{"formula": "Ca₆Si₂O", "sg": "Fm3̄m, cubic", "xc": "hybrid DFT (HSE06)", "computed lowest direct bandgap [eV]": 0.855}